Computed values

At the r²SCAN level, iridium germanide (IrGe2) (space group C2/m) shows an elastic stiffness constant C44 of 87.2 GPa, an elastic stiffness constant C55 of 91.7 GPa, an elastic stiffness constant C66 of 83.2 GPa, an elastic stiffness constant C15 of -1.4 GPa, an elastic stiffness constant C25 of -1.6 GPa and an elastic stiffness constant C35 of 9.6 GPa.
According to r2SCAN shifted to the HSE06 gap, Zn4TeSe2S (space group I-42m) has a n_∞ of 2.50, an ion-clamped dielectric constant of 6.27, a RI at 589 nm of 2.68, a static electronic birefringence of 0.003, a birefringence value (Δn) at λ = 589 nm of 0.015 and a threshold energy for direct absorption of 1 per micrometer of 2.50 eV.
According to r²SCAN, KV2AsO8 (space group C2/m) has an avg. Bader vol. (K) of 20.1 Å^3, an avg. Bader vol. (V) of 7.7 Å^3, an avg. Bader vol. (As) of 5.6 Å^3 and an avg. Bader vol. (O) of 16.2 Å^3.
At the r²SCAN level, palladium ruthenium fluoride (PdRuF5) (space group P-1) shows a volume of 14 Å³ per atom.
According to r2SCAN+rVV10, C10H8HgI2N2S2 (space group C2/c) has a splitting of the top two valence bands of 0.00 eV.
According to r²SCAN, the Hf-Zr-Ti-Nb compound HfZrTiNb (space group P4mm) has a n(Hf 5d) per atom summed over filled states of 3.0, an occupied Hf 5d band center relative to the Fermi level of -1.46 eV, a n(Zr 4d) per atom summed over filled states of 3.1, an occupied Zr 4d band center relative to the Fermi level of -1.41 eV, a n(Ti 3d) per atom summed over filled states of 2.8 and an occupied Ti 3d band center relative to the Fermi level of -1.43 eV.
At the r2SCAN+rVV10 shifted to the HSE06 gap level, Nd2B6O10(OH)4·H2O (space group C2/c) (remark: 4f levels left out) shows a threshold energy for direct absorption of 1 per micrometer of 7.48 eV, a theoretical excess of the optical onset over the energy gap of 0.16 eV, a threshold energy for direct absorption of 10 per micrometer of 8.09 eV, a direct-transition absorption coefficient α(589 nm) of 0.00 per μm and a η_max of an ideal 0.5 μm thick solar cell (direct transitions only) of 0.0 %.
According to r2SCAN+rVV10, ordered GeSe0.25S0.75 (space group Pm) has a mean atoms-in-molecules (AIM) charge on Ge of 0.76 e, a mean atoms-in-molecules (AIM) charge on Se of -0.61 e and a mean atoms-in-molecules (AIM) charge on S of -0.81 e.
According to r²SCAN, yttrium scandium aluminum oxide (Y2ScAlO) (space group P4/mmm) has an elastic stiffness constant C11 of 175 GPa, an elastic stiffness constant C12 of 31.4 GPa, an elastic stiffness constant C13 of 64.0 GPa, an elastic stiffness constant C33 of 178 GPa, an elastic stiffness constant C44 of 66.7 GPa and an elastic stiffness constant C66 of 45.9 GPa.
According to r²SCAN, the Mn-Rh-Zn compound Mn5Rh6Zn (space group Immm) has an EFG tensor eigenvalue V_zz for Zn of -0.55 ×10²¹ V/m², a η of the EFG at Zn of 0.53, a magnitude of the Zn quadrupole coupling constant of 1.62 MHz and a highest NQR transition frequency for Zn of 0.463 MHz.
At the r²SCAN level, Sc4MgRh5 (space group P4/mmm) shows a volume of 16 Å³ per atom.
At the r2SCAN+rVV10 level, cesium sodium rhenium sulfide (CsNaReS4) (space group P21/m) shows a net spin moment of 0.1 μ_B/atom.